- ordered Ba0.8Sr0.2ZrO3 (Cmmm): GGA-PBE CBM effective mass 0.51 m0